Simulation summary

At the DFT-r2SCAN level, an O atom (bonded to 2 In and 1 Ga; 2.88 Å from the defect) at interstitial H (charge -1; as H on metal; nearest metals Zn at 1.7 Å, In at 1.9 Å, Zn at 2.4 Å, In at 3.1 Å and Ga at 3.5 Å) in amorphous InGaZnO4 (remark: such values missed their lab check; a learned potential made the glass; usually not the lowest form at this charge) shows an electric quadrupole coupling constant C_Q of the O-17 nucleus of 4.33 MHz and an asymmetry parameter η of the electric field gradient tensor of 0.20.